## NbZnNO (P4/nmm)
RPA@r²SCAN results
formation energy: -0.69 eV atom⁻¹

## IrMoSi3Ti (Amm2)
OFR2 results
remark: doubtful: it includes the strain energy of another functional's geometry
formation energy: -0.33 eV atom⁻¹

## CrSn (P213)
MACE-MPA-0 (machine-learned potential) results
remark: not the ground state
formation energy: 0.34 eV atom⁻¹

## Ag2CdSe3SnTe (Ama2)
r²SCAN results
formation energy: -0.32 eV atom⁻¹

## HgF (Fm-3m)
HSE06+D3(BJ) results
remark: doubtful: it includes the strain energy of another functional's geometry
formation energy: -0.75 eV atom⁻¹
expt.: Hg2F2 (tetragonal, I4/mmm): formation enthalpy = -492 kJ/mol, or -1.27 eV/atom (298 K)

## AlAs3B3N (P3m1)
SCAN results
remark: doubtful: it includes the strain energy of another functional's geometry
formation energy: 0.24 eV atom⁻¹

## Mo2NbSe8W (P3m1)
r²SCAN+D3(BJ) results
formation energy: -0.76 eV atom⁻¹

## Hg4SSeTe2 (I-4)
MACE-MPA-0 (machine-learned potential) results
formation energy: -0.17 eV atom⁻¹